{"compound": "ZrMnOs", "space_group": "Imma, no. 74", "method": "r²SCAN", "formation energy [eV per atom]": -0.4}
{"compound": "LiZnTiF7", "space_group": "R3", "method": "r²SCAN", "formation energy [eV per atom]": -3.2}
{"compound": "MnHf2TaN5", "space_group": "P-1", "method": "r²SCAN", "formation energy [eV per atom]": -1.4}
{"compound": "Cu3CdMnSbO6", "space_group": "C2, no. 5", "method": "r²SCAN+U", "formation energy [eV per atom]": -1.3}
{"compound": "TiNb2O4", "space_group": "P1, no. 1", "method": "r²SCAN+U", "formation energy [eV per atom]": -2.7}
{"compound": "RbTiCdAs2", "space_group": "Pbcm, no. 57", "method": "r²SCAN", "formation energy [eV per atom]": -0.6}
{"compound": "Ga2Te3", "space_group": "Cc", "method": "r²SCANh", "formation energy [eV per atom]": -0.4, "experimental value": "Ga2Te3 (F-43m): formation enthalpy -193 kJ/mol (298 K, calorimetry)"}
{"compound": "ZnBe4Te5", "space_group": "P21, no. 4", "method": "r²SCAN+rVV10", "formation energy [eV per atom]": -0.5}